First-principles data

| Crystal | Space group | Case | Method | Remark | Result |
|---|---|---|---|---|---|
| ordered AlAs0.8Sb0.2 | Cm | neutral vacancy on the arsenic sublattice (VAs) (site 4 of 4), 50-atom simulation cell | r2SCAN meta-GGA | - | mean outward shift of the defect site's first shell of neighbours -0.190 Å; largest shift of a host atom 0.698 Å |
| WGe2 | I4/mmm | - | WC | - | density of states within about 0.4 eV of the Fermi level 0.271 states/eV per atom |
| MgSc2Hf | P4/mmm | (110) surface plane, 11.3 Å thick layer | MGGAC | - | work function 3.40 eV |
| La2WN4 | Fddd | (010) surface, 10.6 Å film | HSE06 hybrid DFT | - | ionization potential 4.72 eV |
| Ti5Al2C3 MAX phase | - | vanadium-on-aluminum substitution, 1 in every 8 substituted | optPBE-vdW | - | density of states within about 0.4 eV of the Fermi level 0.468 states/eV per atom; spin polarisation near the Fermi level 4.22 %; net spin moment of the cell 2.182 μB; largest spin moment on one atom 1.462 μB |
| wurtzstannite Cu2ZnSnS4 | - | silver-on-zinc substitution (AgZn), 1 in every 4 substituted | vdW-DF2 | - | calculated gap between filled and empty levels 0.000 eV |
| InS | R-3m | nanosheet, 1 layer thick | r²SCAN+D3(BJ) | - | hole mass (harmonic mean over directions) 4.154 m_e |
| FeSn4 | P4/mcc | - | PBEsol+DMFT | - | calculated band gap 0.00 eV |
| ordered Ba0.5Sr0.5CuSi | - | (11-20) slab, thickness ~8 Å, Ca replacing the outermost Ba atoms | DFT (PBEsol) | - | calculated band gap 0.00 eV |
| La2Y3 | R-3m | (11-20) surface plane, 3.6 Å thick layer | r2SCAN meta-GGA | doubtful: the cells may differ in a second way, such as a distortion that only some of them made, so their differences needn't come from the stated change | surface energy 1.02 J/m² |
| In5P2AsSb2 | Imm2 | (100) surface, 4.4 Å film | r2SCAN meta-GGA | - | mean distance to the nearest neighbour 2.572 Å; distance between the film's outermost nuclei 3.226 Å; shortest distance between two atoms 2.492 Å |
| Sr4Ca3Zn2 | C2/m | - | DFT (PBEsol) | - | calculated band gap 0.00 eV |